{"formula": "Cmcm FeAl6(111) on Aea2 Si2CN4(100)", "xc": "r²SCAN+rVV10", "remark": "this method failed a lab check: work of separation", "work of separation [J/m²]": 1.49}
{"formula": "NiB(111) on a Ga2AsP(100) [zincblende (110)] substrate", "xc": "r²SCAN+rVV10", "remark": "this method failed a lab check: work of separation", "work of separation [J/m²]": 1.54}
{"formula": "Rh(001)/Al2O3(100) (β-gallia structure) interface", "xc": "r²SCAN+rVV10", "remark": "this method failed a lab check: a work of adhesion's change between two substrates", "work of separation [J/m²]": 0.94, "work of adhesion (at most twice the metal's surface energy) [J/m²]": 0.94, "contact angle [degrees]": 134}
{"formula": "Pnma SrIn2O4(001) on Fm-3m SrSe(100)", "xc": "r²SCAN+rVV10", "work of separation [J/m²]": 0.79, "shortest distance across [Å]": 2.39, "interface dipole [eV]": 0.22}
{"formula": "InGaSb2(100) [zincblende (110)] on a perovskite CaSnO3(100) substrate", "xc": "r²SCAN+rVV10", "work of separation [J/m²]": 1.02, "shortest distance across [Å]": 1.83, "interface dipole [eV]": -0.71}
{"formula": "ZnSnP2(101) on a ZnGeAs2(101) substrate, fit 3", "xc": "r²SCAN+rVV10", "work of separation [J/m²]": 1.86, "shortest distance across [Å]": 2.34, "interface dipole [eV]": 0.06}
{"formula": "Ti2AlN(0001) on a Cr(100) substrate", "xc": "r²SCAN+rVV10", "work of separation [J/m²]": 3.70, "shortest distance across [Å]": 2.50, "contact potential [eV]": 1.05}
{"formula": "GeSb2Te4(0001) on a V2O5(001) substrate", "xc": "r²SCAN+rVV10", "work of separation [J/m²]": 0.42, "shortest distance across [Å]": 2.94, "interface dipole [eV]": -2.82}
{"formula": "CaMg2N2(10-11) on a ZnCN2(110) substrate", "xc": "r²SCAN+rVV10", "work of separation [J/m²]": 1.07, "shortest distance across [Å]": 2.01, "interface dipole [eV]": -2.39}
{"formula": "Ti4O5(100) on a TaRu(110) substrate", "xc": "r²SCAN+rVV10", "work of separation [J/m²]": 3.84, "shortest distance across [Å]": 2.09, "contact potential [eV]": -2.18}
{"formula": "SrTiO3(100) on a NaN3(01-12) substrate", "xc": "r²SCAN+rVV10", "work of separation [J/m²]": 0.78, "shortest distance across [Å]": 2.31, "interface dipole [eV]": 1.23}
{"formula": "Cd(0001)/Sc-terminated ScB2(0001) (aluminium diboride type) interface", "xc": "r²SCAN+rVV10", "work of separation [J/m²]": 2.13, "work of adhesion (at most twice the metal's surface energy) [J/m²]": 0.92, "contact angle [degrees]": 0, "spacing [Å]": 2.61}